Calculated properties

Nb replacing Ti (Nb$_{Ti}$) (site 1 of 2) in ordered Hf$_{0.25}$Ti$_{0.75}$O$_{2}$ in C222 (sublattice concentration 1/9) was studied in PBE (remark: doubtful), where its net spin moment of the cell equals 0.000 μB and its largest spin moment on one atom equals 0.000 μB.
A neutral Co-on-Al antisite in CoAl in C2/m (36-atom cell) was studied in PBEsol, where its density of states within about 0.4 eV of the Fermi level equals 0.830 states/eV per atom, its spin polarisation near the Fermi level equals -25.29 %, its net spin moment of the cell equals 10.36 μB and its largest spin moment on one atom equals 1.421 μB.
Within PBE+D3(BJ), an atomically thin sheet of BiSbTe$_{3}$ in R3m (3 monolayers) is found to have a mean distance to the nearest neighbour of 3.058 Å, a height between the outermost atoms of 27.65 Å and a mean spacing of the layers of 10.10 Å.
The (010) surface of Al$_{3}$AsSb$_{2}$ in Imm2 (film 6.4 angstroms in thickness) was studied in PBEsol (remark: doubtful: the gap is so narrow that the bands may be crossed or inverted), where its calculated band gap equals 0.07 eV.